DFT results

With r2SCAN ΔSCF on r2SCAN+rVV10 geometries, we obtain for a C atom (in C2H8AlHfO3; bonded to 3 H and Al; one of 2 alike) of the adsorbed product of the step Hf-O-H* + AlMe3 → Hf-O-AlMe2* + CH4 (earlier: HfCl4 binds at O-H and loses Cl as HCl, then H2O replaces the grafted group's Cl with OH, releasing HCl (three times)) on α-cristobalite SiO2(101) with 4.9 single silanols per nm² (coverage 0.61 per nm²) (remark: not checked against measurements; the product may have lower forms) a C 1s XPS chemical shift vs. gas-phase Al(CH3)3 (its C bonded to 3 H and Al) of -0.45 eV, an initial-state C 1s CLS (ref.: C bonded to 3 H and Al in gas-phase TMA, AlMe3) of 0.04 eV and a final-state (screening) part of the C 1s shift (relative to C bonded to 3 H and Al in gaseous AlMe3) of -0.49 eV.